Calculated properties

Rh at the Σ13 (510) symmetric tilt grain boundary about [001] in bcc Mo, one impurity atom per 0.76 nm²; RPBE (remark: only its sign in r2SCAN was checked against measurements); change in Griffith work of interfacial separation per solute atom (Rice-Wang, negative if embrittling), solute at the energetically preferred site on either fracture surface -0.81 eV
Pd at the fcc Cu Σ13 (510)[001] symmetric tilt boundary, one impurity atom per 0.98 nm²; DFT (r2SCAN) (remark: only its sign was checked against measurements); change in Griffith work of interfacial separation per solute atom (Rice-Wang, negative if embrittling), solute at the energetically preferred site on either fracture surface 0.36 eV; change in work of separation per area, solute in the most favourable surface site on either side of the fracture 0.06 J m-2